First-principles data

1. Fe₂B₂O₅ (iron(II) pyroborate) (P-1, #2), Zn-for-B substitution (site 1 of 2), 1 out of 8: DFT (PBEsol) cell parameter a 3.074 Å, cell length b 6.406 Å, lattice constant c 9.189 Å, average distance from the impurity site to the 3 nearest atoms 1.831 Å, ΔV/V (per-atom volumes) 3.551 %
2. Mo₂V₉ (C2/m), Zr substitutional on vanadium (Zr_V) (site 3 of 5), 3.7% Zr: DFT (r2SCAN) cell parameter a 12.49 Å, cell length b 4.333 Å, lattice constant c 6.519 Å, average distance from the impurity site to the 14 nearest atoms 2.874 Å, ΔV/V (per-atom volumes) 1.972 %
3. Ag₄YMg₆ (P6̄m2): DFT (r2SCAN) cell parameter a 8.561 Å, lattice constant c 3.669 Å
4. CuCo₃ (P6̄m2), Al substitutional on Co (Al_Co) (site 2 of 4), 16.7% Al: DFT (PBEsol) (remark: doubtful) cell parameter a 2.515 Å, lattice constant c 15.95 Å, average distance from the impurity site to the 12 nearest atoms 2.471 Å, ΔV/V (per-atom volumes) 2.862 %